Simulation summary

EAM (force field) gives TiCoAl2 in R3m (remark: doubtful: it relaxed to a cell whose proportions differ from the given one's by over 8%) a C44 of 32.42 GPa, a ν (Hill average) of 0.316, an isotropic aggregate V_P of 5.742 km/s, a polycrystalline transverse sound velocity of 2.979 km/s and an elastic Debye temperature θ_D of 397.9 K.

MACE-MPA-0 (machine-learned potential) gives LaYRuPd in F-43m a volume per atom of 22.1 Å3/atom.

DFT-PBEsol gives a (100)-oriented TiPt7 surface in I4/mmm (thickness t = 3.9 Å) a work function φ of 5.50 eV.

LAK predicts that CsCl-type CoSi has a density of states within about 0.4 eV of the Fermi energy of 0.195 states/eV per atom, a spin polarization near the Fermi level of 4.26 % and a largest on-site spin moment of 1.031 μB.

DFT-PBEsol predicts that Ti2NbCo4Ge4 in Immm has a density of states within about 0.4 eV of the Fermi energy of 0.742 states/eV per atom and a formation energy referenced to the Immm phases of Ti3Co4Ge4 and Nb3Co4Ge4 of -6.106 meV/atom.

DFT-r2SCAN gives a (10-10)-oriented Ti3Ni3Ge2Si surface in P-62m (thickness t = 10.7 Å) a density of states within about 0.2 eV of the Fermi energy of 0.794 states/eV per atom.

DFT-r2SCAN gives Nb substituting for Mo in Ti3MoRuCo in P4mm (1 in 4) a cell parameter a of 3.064 Å, a lattice constant c of 9.253 Å, a mean distance between the dopant and its 8 nearest neighbours of 2.734 Å and an atomic volume change ΔΩ/Ω_0 of 0.817 %.

DFT-PBEsol predicts that RhNi3 in P6_3/mmc has a calculated electronic band gap of 0.00 eV.

optB86b-vdW predicts that PtPdZn4 in C2/m has a density of states within about 0.2 eV of the Fermi energy of 0.286 states/eV per atom.

DFT-PBEsol predicts that V_{Pd} (q = 0) (site 4 of 5) in NbPd14Zn in P4/mmm (supercell of 32 atoms) has a density of states within about 0.4 eV of the Fermi energy of 0.989 states/eV per atom.

DFT-r2SCAN predicts that ZnW17N18 in R3m has a cell parameter a of 8.555 Å and a lattice constant c of 17.36 Å.

DFT-PBEsol predicts that a (100)-cut slab of Ru4Ir4Co (~8 Å thick, indexed on the ordered crystal's axes, outermost Ir replaced by Pt) has a net magnetic moment μ of 0.15 μB per atom.

r2SCAN+rVV10 predicts that a (10-10)-oriented RuIr surface in P-3m1 (thickness t = 4.7 Å) has a density of states within about 0.2 eV of the Fermi energy of 1.020 states/eV per atom.

SCAN+rVV10 predicts that NbPtAg4 in P2/m has a density of states within about 0.4 eV of the Fermi energy of 0.583 states/eV per atom.

SG4 gives Ca_{Mg} (13-fold site) in Mg5Pd2Cu in Pbam (1-in-20 replacement) (remark: doubtful: it includes the strain energy of another functional's geometry) an energy of substitution of 0.53 eV.

DFT-PBEsol predicts that a (110)-oriented BaVS3 surface in C222_1 (thickness t = 22.9 Å) has a work function φ of 3.45 eV.